First-principles data

## ordered MoSe0.5Te1.5 (Pmn21, No. 31)
rev-vdW-DF2 results
E_form: -0.32 eV per atom

## orthorhombic SnAg3
optB88-vdW results
E_form: 0.01 eV per atom
measured: formation enthalpy -16.8 kJ/mol (298 K)